DFT results

formula, space group, case, theory, remark, formation energy with Fermi level in mid gap [eV]
Pr2O2Te, I4/mmm, "interstitial O, in the growth that favours it most", r²SCAN with HSE06 band edges, further charges may be stable, 0.97